Calculated properties

According to B2GP-PLYP-D3(BJ)//ωB97X-D3(BJ), the gas-phase dissociative ionization e⁻ + CuCp(C2H4) → Cu(C2H4) + Cp⁺ + 2 e⁻ (remark: not checked against measurements) has a thermochemical threshold at 0 K of 12.21 eV.

According to r2SCAN meta-GGA, a vacancy on the Al sublattice (V_Al) in trigonal Al₃Ni₂ (space group P-3m1) (crystallographic orbit of multiplicity 2, site-symmetry group 3m.) has a relaxation volume in a 135-site supercell of -3.3 Å³.

According to r2SCAN+rVV10, single Ta atom on S-deficient freestanding monolayer 1T-SnS₂, with a closest pair of S atoms removed from the top and bottom surfaces (at the preferred binding site) (remark: a lower state that displaces an atom of the sheet isn't counted) has a d⊥ from the sheet mid-plane of 1.31 Å, a Bader charge of Ta of 1.39 e, a Hirshfeld spin population of Ta, N↑ − N↓ of 0.69 Bohr magnetons, a net spin moment of 1 Bohr magnetons, a shortest Ta–S interatomic distance of 2.28 Å and a shortest Ta–Sn interatomic distance of 2.69 Å.

At the DD-r2SCAN level, an As-on-Ga antisite defect adjacent to a vacancy on the Ga sublattice (As_Ga–V_Ga) in zinc-blende gallium monoarsenide (most favourable atomic arrangement for each defect charge) shows a lowest eigenvalue of the elastic dipole tensor in charge state 0 (positive for lattice expansion) of -9.6 eV, an intermediate eigenvalue of the elastic dipole tensor in charge state 0 (positive for lattice expansion) of -4.1 eV and a largest eigenvalue of the defect force-dipole tensor at charge 0 (positive when the defect expands the lattice) of -2.7 eV.

According to r2SCAN meta-GGA, an O atom (bonded to 2 In, 1 Ga and 1 Zn; 2.77 Å from the defect) at an O vacancy holding one H (charge -1; as H on metal; the missing O was bonded to 2 In and 1 Ga; nearest metals Ga at 2.1 Å, Ga at 2.3 Å, In at 2.6 Å, In at 2.8 Å and In at 3.5 Å) in amorphous-phase InGaZnO₄ (remark: such values missed their lab check; a learned potential made the glass; it may ionize in a larger cell; metals trap two of the electrons, and in HSE06 such forms are almost never as stable as charge +1) has a ¹⁷O NMR quadrupolar coupling parameter C_Q of 5.29 MHz and a quadrupolar asymmetry parameter ηQ of 0.46.

According to r2SCAN + Boltzmann transport with a constant mean free path, orthorhombic CoGe₂Lu (space group Cmcm) (DFT-r2SCAN optimised structure, a0 < c0 < b0) (remark: this method missed its lab check; so anisotropic that a polycrystal's value can lie far from the mean) has an apparent Hall density at T = 295 K based on the magnitude of the average RH of 3.63 ×10²² cm⁻³ and a μH/λ at 295 K (mean free path λ in nm) of 1.31 cm²/(V s).

At the ωB97M-V//ωB97X-D3(BJ) level, the gas-phase silylation MoO2I2 + SiH4 → MoO2(SiH3)I + HI (remark: not checked against measurements; a species has a lower, rearranged form) shows an enthalpy of reaction at 298 K of 107.3 kJ mol⁻¹, a Gibbs free energy of reaction at 100 °C and 1 bar of 99.6 kJ mol⁻¹, a Gibbs free energy of reaction at 200 °C and 1 bar of 97.4 kJ mol⁻¹, a Gibbs free energy of reaction at 300 °C and 1 bar of 95.0 kJ mol⁻¹ and a Gibbs free energy of reaction at 400 °C and 1 bar of 92.6 kJ mol⁻¹.

At the DD-r2SCAN level, a vacancy of N next to a vacancy of Si in beta-Si3N4 (space group P63/m) (on the N site with 3 Si neighbours at a mean 1.73 Å, net spin 0 μB at charge -1 and 1 μB at charge -2, in a metastable form at charge -1) (remark: a lower electronic state was found; one charge is never the lowest (negative U); such values missed their lab check) shows a structural relaxation energy of the q = -1 state from the atomic positions of the q = -2 state of 0.44 eV, a Huang–Rhys factor on the q = -1 potential energy surface, starting from the q = -2 structure of 5.7, an effective phonon energy ħΩ in charge state -1, along the -1/-2 configuration coordinate of 57 meV, a structural relaxation energy of the q = -2 state from the atomic positions of the q = -1 state of 0.53 eV, a Huang–Rhys factor on the q = -2 potential energy surface, starting from the q = -1 structure of 6.3 and an effective phonon energy ħΩ in charge state -2, along the -1/-2 configuration coordinate of 69 meV.